With r2SCAN, we obtain for Mg3TaRh4 [R-3m] a volume-specific absorption cross-section σ_abs/V of a small sphere in H₂O (400–700 nm) of 15 μm²/μm³ and a volume-specific absorption cross-section σ_abs/V of a small sphere in H₂O (700–1350 nm) of 5.6 μm²/μm³.